DFT results

## vacuum-separated HfO<sub>2</sub> (010) slab containing 6 cation planes and constructed from the non-centrosymmetric orthorhombic structure (space group Pca2_1), without surface passivation, polar axis along [001]
r²SCAN+rVV10 results
remark: this method missed its lab check
change from the bulk in the spacing between cation layers 1 and 2 (counted from the surface, mean of both faces): -3.4 %
change from the bulk in the spacing between cation layers 2 and 3 (counted from the surface, mean of both faces): 0.2 %
change from the bulk in the spacing between cation layers 3 and 4 (counted from the surface, mean of both faces): -0.7 %

## one adsorbed Ir atom on an Ru(10-10) substrate
GGA-PBEsol results
distance to the nearest Ru atom (at its lowest site): 2.53 Å
height above the clean surface's outermost atom (at its lowest site): 1.46 Å
Bader charge (at its lowest site): -0.32 e
magnitude of its Hirshfeld spin moment (at its lowest site): 0.00 μB

## CH<sub>3</sub> on Mo(321)
detailed balance with unit sticking on r²SCAN+rVV10//rev-vdW-DF2 results
remark: the same calculation in rev-vdW-DF2 missed its lab check on binding energies
log10 of the desorption rate constant in s⁻¹ (200 °C): -13.0
log10 of the desorption rate constant in s⁻¹ (300 °C): -8.0
log10 of the desorption rate constant in s⁻¹ (400 °C): -4.4

## the aqueous equilibrium [VO(OH)3] ⇌ [VO2(OH)2]⁻ + H⁺
PBE0-D3(BJ)/SMD//B3LYP-D4 with no outer waters and a literature proton hydration energy results
remark: the same calculation in ωB97M-V/SMD missed its lab check; the method's mean absolute error on like measurements is 4.1 log units
pKa at 25 °C: 4.0

## Lu-substituted wurtzite GaN (33.3% cation-site substitution), (0001) thin film under 0% biaxial strain, one quasirandom Ga<sub>32</sub>Lu<sub>16</sub>N<sub>48</sub> supercell
GGA-PBEsol results
remark: not checked against measurements
static permittivity perpendicular to c (at fixed strain): 11.03
static permittivity along c (at fixed strain): 13.62

## amorphous Si<sub>3</sub>N<sub>4</sub> with 4.3 NH<sub>2</sub>/nm² and 4.3 NH/nm², band of the symmetric N-H stretch of NH2 bonded to Si (3 modes per cell), cell area 1.2 nm²
GGA-PBEsol results
remark: not checked against measurements; one small patch, and a learned potential made the glass
infrared intensity (per cell, field normal to the surface): 8.7 km/mol

## the aqueous cleavage of the B-F bond of [B(OH)F2-F]⁻ by water, 3 further explicit waters, in pure water, dissociative path
PBE0-D3(BJ)/SMD//B3LYP-D4 results
remark: this method missed its lab check; the change with temperature is unreliable; rough, as its top isn't a saddle
log10 of the Eyring rate per bond in s⁻¹ (80 °C, in pure water): -1.2
log10 of the Eyring rate per bond in s⁻¹ (160 °C, in pure water): 0.2

## 2×1 reconstruction of the clean Si(001) surface, reaction C (adatom) + Si (top layer) → C (top layer) + Si (adatom) (an adatom's exchange into the top layer), 2.36 nm² surface cell
RPBE//r²SCAN+rVV10 results
remark: not checked against measurements
reaction energy: -0.47 eV

## a-SiO<sub>2</sub> (4.1 OH/nm²), reaction O-H* + Ru(cymene)(chd) → O-Ru(cymene)(chd·H)* (Ru(cymene)(chd) = (1,3-cyclohexadiene)(p-cymene)ruthenium) at a full inhibitor layer of (dimethylamino)trimethylsilane (bound by SiMe3(NMe2) + H* → SiC3H9* + C2H7N; 2.8 per nm²), less one molecule per cell,, 1.45 nm² supercell
optB88-vdW//r²SCAN+rVV10 results
remark: not checked against measurements; an unconfirmed saddle; one patch of a glass that a learned potential made; the slab has a lower form
transition-state energy (relative to the separated reactants): -0.04 eV
activation barrier (from the adsorbed state): 1.16 eV
shift of the transition-state energy by the inhibitor (inhibited less uninhibited surface, each at its best site): 0.95 eV

## AuCu3-type LaPd<sub>3</sub>, DFT-r2SCAN optimised crystal structure
r²SCAN + SOC + Boltzmann transport with a constant relaxation time results
remark: the same calculation in r2SCAN missed its lab check on Hall coefficients for a constant mean free path
ordinary weak-field Hall coefficient at 295 K (negative if electron-like): 0.764 ×10⁻¹⁰ m³/C

## diamond cubic Si [Fd-3m], Mg<sub>Si</sub>, spin state with total moment 2 μB for defect charge 0 and 1 μB for defect charge -1
DD-r²SCAN results
remark: the spin is unsure; such values missed their lab check
emission width at 0 K (hole capture at charge -1): 0.10 eV

## fluorinated rutile SnO2(110), with 9.3 F per nm², reaction Sn* + F* + Si(CH3)3(OCH3)(g) → Sn(OCH3)* + SiF(CH3)3(g) at a top Sn atom (originally bonded to 5 O and 1 F), 1.29 nm² cell
RPBE//r²SCAN+rVV10 results
remark: not checked against measurements; a state may be metastable; its electronic state is in doubt; sensitive to the slab's thickness
reaction energy of the ligand's uptake: -0.16 eV

## isolated Pt atom on substrate-free 1H-WSe<sub>2</sub> single layer with two side-by-side through-thickness Se divacancies
r²SCAN+rVV10 results
remark: not checked against measurements; leaving the opening costs more
barrier to pass through the sheet from where it lands: 0.66 eV

## Bi_i in amorphous Al<sub>2</sub>O<sub>3</sub>, charge state +2, ground-state site in each structural model, averaged over models
r²SCAN results
remark: a learned potential made the glass
Bader charge of Bi: 1.36 e
net spin moment: 1 μB

## gas-phase dissociation SiH(vinyl)⁺ → Si(vinyl)⁺ + H
ωB97M-V//ωB97X-D3(BJ) results
remark: not checked against measurements
dissociation energy at 0 K: 1.58 eV

## bare α-Al2O3(0001), C atom (in CH3Zn; bonded to 3 H and Zn) of reacted ZnMe2 (split into CH3Zn (on O) and CH3 (on Al)), coverage 0.73 per nm²
PBEsol ΔSCF on r²SCAN+rVV10 geometries results
remark: its lab check passed, but had no case like this; other products may be lower
core-level C 1s binding energy (from the vacuum level of the adsorbate-free surface, calibrated to one measured line): 288.17 eV